We ran DFT-PBE on Ta₂CrFe₃ [Cmcm] and found that its cell parameter a is 4.838 angstrom, its lattice constant b is 8.130 angstrom and its cell parameter along the c axis is 7.932 angstrom.

We ran DFT-PBEsol on GdGa₃B₃ [R3m] and found that its cell parameter a is 7.531 angstrom, its cell parameter along the c axis is 7.224 angstrom, its crystal density is 5.600 g cm⁻³ and its ⟨dNN⟩ is 1.965 angstrom.